First-principles data

formula  case  method  remark  thermochemical threshold energy at 0 K [eV]
appearance of Cl⁺ from gaseous SiCl3(SH) under electron impact (co-products: SiCl2(SH) + 2 e⁻)  -  PBE0-D3(BJ)//ωB97X-D3(BJ)  not checked against measurements  17.48
appearance of H⁺ from gaseous CH2SiH3 under electron impact (co-products: SiH3CH + 2 e⁻)  parent molecule: silylmethyl radical  r2SCAN-D4//ωB97X-D3(BJ)  not checked against measurements  17.92
dissociation of an isolated CoOCl2 molecule into CoCl2 and O⁻ upon capture of a free electron  -  PBE0-D3(BJ)//ωB97X-D3(BJ)  not checked against measurements  0.30
the gas-phase dissociative electron attachment e⁻ + Au(OH) → Au + OH⁻  -  ωB97M-V//ωB97X-D3(BJ)  not checked against measurements  0.61
gas-phase dissociative electron attachment e⁻ + SnMe3(GeH3) → SnMe2(GeH3)⁻ + CH3  -  B2GP-PLYP-D3(BJ)//ωB97X-D3(BJ)  not checked against measurements  0.85
Br-atom loss on electron ionization of gaseous VO2Br (products: VO2⁺ + Br + 2 e⁻)  -  CCSD(T)//ωB97X-D3(BJ)  not checked against measurements; some of this molecule's thresholds have a large triples correction  12.18
gas-phase ion-pair formation e⁻ + Si(OH)(OEt)3 → Si(OEt)3⁺ + OH⁻ + e⁻  -  B2GP-PLYP-D3(BJ)//ωB97X-D3(BJ)  not checked against measurements  9.80
gas-phase ion-pair formation e⁻ + AlH(OMe) → AlH⁺ + OCH3⁻ + e⁻  -  r2SCAN-D4//ωB97X-D3(BJ)  not checked against measurements  10.18
gas-phase dissociative ionization e⁻ + tBuBr → CH3CBrCH3 + CH3⁺ + 2 e⁻  parent molecule: tert-butyl bromide  r2SCAN-D4//ωB97X-D3(BJ)  -  13.45
appearance of Cl⁺ from gaseous SbF2Cl under electron impact (co-products: SbF2 + 2 e⁻)  -  r2SCAN-D4//ωB97X-D3(BJ)  not checked against measurements  16.69
gas-phase dissociative electron attachment e⁻ + HfEt(NMe2) → HfEt⁻ + NMe2  -  B2GP-PLYP-D3(BJ)//ωB97X-D3(BJ)  not checked against measurements; the spin-orbit correction may lower a closed shell slightly too much  4.12
RuH2(CO)3⁺ (isomerized) + CO + 2e⁻ channel in electron-impact ionization of gas-phase RuH2(CO)4  -  r2SCAN-D4//ωB97X-D3(BJ)  not checked against measurements  9.78
polar dissociation of an isolated C2F3Cl molecule to C2F3⁺ and Cl⁻ by electron impact  parent molecule: chlorotrifluoroethylene  B2GP-PLYP-D3(BJ)//ωB97X-D3(BJ)  not checked against measurements; a ground state's spin is unsure  10.52
dissociation of an isolated CF3CO molecule into CF3C and O⁻ upon capture of a free electron  parent molecule: trifluoroacetyl radical  PBE0-D3(BJ)//ωB97X-D3(BJ)  not checked against measurements  6.75
polar dissociation of an isolated MoOS molecule to MoO⁺ and S⁻ by electron impact  -  PBE0-D3(BJ)//ωB97X-D3(BJ)  not checked against measurements; a ground state's spin is unsure  10.24
the gas-phase dissociative electron attachment e⁻ + SiBr(NMe2)2 → SiBr(NMe2) + NMe2⁻  -  r2SCAN-D4//ωB97X-D3(BJ)  not checked against measurements  1.58
gas-phase dissociative ionization e⁻ + CuCl(CNMe) → CuCl⁺ + CNMe + 2 e⁻  CNMe: methyl isocyanide  CCSD(T)//ωB97X-D3(BJ)  not checked against measurements  12.57
the gas-phase dissociative ionization e⁻ + Mg(allyl) → Mg + allyl⁺ + 2 e⁻  -  ωB97M-V//ωB97X-D3(BJ)  not checked against measurements  8.39
gas-phase dissociative ionization e⁻ + SnH3(SMe) → SnH2(SMe)⁺ + H + 2 e⁻  -  r2SCAN-D4//ωB97X-D3(BJ)  not checked against measurements  10.03
gas-phase ion-pair formation e⁻ + TiCpF → TiF⁺ + Cp⁻ + e⁻  -  PBE0-D3(BJ)//ωB97X-D3(BJ)  not checked against measurements  9.60
gas-phase dissociative ionization e⁻ + SnMe2(OH) → SnMe(OH)⁺ + CH3 + 2 e⁻  -  PBE0-D3(BJ)//ωB97X-D3(BJ)  not checked against measurements  9.41
gas-phase ion-pair formation e⁻ + GeMe2(NMe2) → GeMe(NMe2)⁺ + CH3⁻ + e⁻  -  r2SCAN-D4//ωB97X-D3(BJ)  not checked against measurements  9.26
the gas-phase dissociative electron attachment e⁻ + MoF5(SH) → MoF4(SH)⁻ + F  -  B2GP-PLYP-D3(BJ)//ωB97X-D3(BJ)  not checked against measurements  0.29
Br-atom loss on electron ionization of gaseous IrO2Br (products: IrO2⁺ + Br + 2 e⁻)  -  ωB97M-V//ωB97X-D3(BJ)  not checked against measurements  13.43